Calculated properties

rev-vdW-DF2 predicts that the reaction CH3O* → CH3* + O* on Rh(100) (remark: this method missed its lab check) has an energy barrier for the surface reaction from the adsorbed initial state of 1.45 eV.
r2SCAN+rVV10//rev-vdW-DF2 predicts that the reaction MoHCp(CO)3* → MoCp(CO)3* + H* on Mo(110) precovered with 9.1 CO per nm² (slab cell with a surface area of 1.75 nm²) (remark: the same calculation in rev-vdW-DF2 missed its lab check on clean surfaces' barriers) has an energy barrier for the surface reaction from the adsorbed initial state of 0.10 eV and a transition-state energy relative to that on the clean surface, both referenced to the gas phase of 1.48 eV.
rev-vdW-DF2 predicts that the SiH(CH3)3* → Si(CH3)3* + H* step on an Ir(111) slab with 2.5 Me-amd per nm² already adsorbed (1.61 nm² cell, Me-amd: N,N'-dimethylacetamidinate) (remark: this method missed its lab check on clean surfaces' barriers; the path may rise further; only an estimate, as no saddle converged) has an energy barrier for the surface reaction from the adsorbed initial state of 0.06 eV and an apparent activation barrier, referenced to the gas-phase reactant of -0.51 eV.
optB88-vdW//rev-vdW-DF2 gives the reaction Ru(Me-amd)2(CO)2* → Ru(Me-amd)(CO)2* + Me-amd* on Ru(10-15) precovered with 17.7 Si per nm² (1.69 nm² cell, Me-amd: N,N'-dimethylacetamidinate) (remark: the same calculation in rev-vdW-DF2 missed its lab check on clean surfaces' barriers; the surface itself rearranges; the layer is metastable; DFT didn't follow the whole path) an energy barrier for the surface reaction from the adsorbed initial state of 0.34 eV and an apparent activation barrier, referenced to the gas-phase reactant of -2.24 eV.